oxygen vacancy (V_O) in amorphous indium zinc oxide with In:Zn = 1:3, site-averaged value / HISS + transition-state theory with r2SCAN prefactors (remark: a learned potential made the glass; not checked against measurements) / log10 k_hop(100 °C) in s⁻¹, minimum-E_m vacancy jump, vacancy charge +2: 4.8 / log10 k_hop(250 °C) in s⁻¹, minimum-E_m vacancy jump, vacancy charge +2: 7.2 / log10 k_hop(400 °C) in s⁻¹, minimum-E_m vacancy jump, vacancy charge +2: 8.5
an O vacancy in amorphous In-Zn oxide (In:Zn = 1:2), mean over sites / DD-PBE0 + transition-state theory with r2SCAN prefactors (remark: a learned potential made the glass; not checked against measurements; only 11 of 28 sites gave a value; in r2SCAN it would probably ionise first at most sites; a larger cell would probably lower r2SCAN's barrier at most sites) / log10 k_hop(100 °C) in s⁻¹, minimum-E_m vacancy jump, vacancy charge 0: -10.5 / log10 k_hop(250 °C) in s⁻¹, minimum-E_m vacancy jump, vacancy charge 0: -3.5 / log10 k_hop(400 °C) in s⁻¹, minimum-E_m vacancy jump, vacancy charge 0: 0.4
single H2 molecule in an interstitial position in amorphous 1:1 In-Zn oxide, sites beside voids, averaged / HISS + transition-state theory with r2SCAN prefactors (remark: a learned potential made the glass; not checked against measurements) / log10 of the per-second rate, lowest barrier, for H2 → metal-site H + hydroxyl at charge 0 and 100 °C: 6.2 / log10 of the per-second rate, lowest barrier, for H2 → metal-site H + hydroxyl at charge 0 and 250 °C: 7.8 / log10 of the per-second rate, lowest barrier, for H2 → metal-site H + hydroxyl at charge 0 and 400 °C: 8.7
an O vacancy holding one H in amorphous In-Sn-Zn oxide (In:Sn:Zn = 3:1:2), mean over sites / HSE06 (relaxed in HSE06) + transition-state theory with r2SCAN prefactors (remark: a learned potential made the glass; not checked against measurements; in r2SCAN it would probably ionise first at some sites) / log10 hopping rate [s⁻¹], metal-bound H to OH, lowest-E_a hop, charge state +1, 100 °C: -1.1 / log10 hopping rate [s⁻¹], metal-bound H to OH, lowest-E_a hop, charge state +1, 250 °C: 2.9 / log10 hopping rate [s⁻¹], metal-bound H to OH, lowest-E_a hop, charge state +1, 400 °C: 5.3
interstitial H in amorphous In-Ga-Zn oxide (In:Ga:Zn = 2:1:3), mean over sites / HSE06 + transition-state theory with r2SCAN prefactors (remark: a learned potential made the glass; not checked against measurements) / log10 proton-transfer rate constant (s⁻¹) at 100 °C, O–H···O → O···H–O, lowest-barrier hop, q = +1: 6.6 / log10 proton-transfer rate constant (s⁻¹) at 250 °C, O–H···O → O···H–O, lowest-barrier hop, q = +1: 8.3 / log10 proton-transfer rate constant (s⁻¹) at 400 °C, O–H···O → O···H–O, lowest-barrier hop, q = +1: 9.4
O vacancy holding two H in amorphous In-Ga-Zn oxide (In:Ga:Zn = 4:2:3), site-averaged value / HISS + transition-state theory with r2SCAN prefactors (remark: a learned potential made the glass; not checked against measurements; in r2SCAN it would probably ionise first at some sites; a larger cell would probably lower r2SCAN's barrier at some sites) / decimal logarithm of the per-second rate of the lowest-barrier step from two metal-bonded H to one metal-bonded H plus a hydroxyl group at 100 °C, charge 0: -1.1 / decimal logarithm of the per-second rate of the lowest-barrier step from two metal-bonded H to one metal-bonded H plus a hydroxyl group at 250 °C, charge 0: 2.9 / decimal logarithm of the per-second rate of the lowest-barrier step from two metal-bonded H to one metal-bonded H plus a hydroxyl group at 400 °C, charge 0: 5.2
an O vacancy holding one H in amorphous In-Ga-Zn oxide (In:Ga:Zn = 10:1:1), mean over sites / r2SCAN + transition-state theory (remark: a learned potential made the glass; not checked against measurements; in r2SCAN it would probably ionise first at some sites) / log10 hopping rate [s⁻¹], metal-bound H to OH, lowest-E_a hop, charge state +1, 100 °C: -0.3 / log10 hopping rate [s⁻¹], metal-bound H to OH, lowest-E_a hop, charge state +1, 250 °C: 3.5 / log10 hopping rate [s⁻¹], metal-bound H to OH, lowest-E_a hop, charge state +1, 400 °C: 5.7
single H2 molecule in an interstitial position in amorphous 1:1 Ga-Zn oxide, sites beside voids, averaged / HSE06 + transition-state theory with r2SCAN prefactors (remark: a learned potential made the glass; not checked against measurements) / log10 of the per-second rate, lowest barrier, for H2 → metal-site H + hydroxyl at charge 0 and 100 °C: 3.6 / log10 of the per-second rate, lowest barrier, for H2 → metal-site H + hydroxyl at charge 0 and 250 °C: 6.0 / log10 of the per-second rate, lowest barrier, for H2 → metal-site H + hydroxyl at charge 0 and 400 °C: 7.2